DFT results

r²SCAN+rVV10 run on amorphous MgAl2O4, reaction Mg-O + H2O → Mg-OH + H-O of one molecule with one Mg-O bond, at one 2.08 Å bond picked as typical, with the attacked Mg bonded to 5 O, and the leaving O to 1 Al and 3 Mg at angles of 89°, 109° and 128° to the bond, in the product (remark: a learned potential made the glass; other bonds change too) finished: r(Mg_attacked–O_leaving) = 3.40 Å, d(Mg–O) between the attacked atom and the O from the molecule = 2.01 Å, O(molecule)–H(transferred) distance = 3.41 Å, distance between the leaving O and the transferred H = 0.98 Å